{"compound": "lithium niobite (LiNbO2)", "space_group": "R3m", "method": "r²SCAN shifted to the HSE06 gap", "theoretical onset above band gap [eV]": 0.00, "onset of direct absorption at 10 per μm [eV]": 2.73, "direct absorption at 589 nm [per μm]": 0.00, "efficiency of an ideal solar cell 0.5 μm thick by direct absorption [%]": 13.4}